Within DD-PBE0, hydrogen interstitial defect in a-Sn-Zn-O, Sn/Zn = 1/2 (remark: a learned potential made the glass; not checked against measurements; some of its traps are shallow in r2SCAN, and may ionise in a larger cell) is found to have a standard deviation over samples of the transition level (+1/-1, between each charge's most stable site) of 0.21 eV.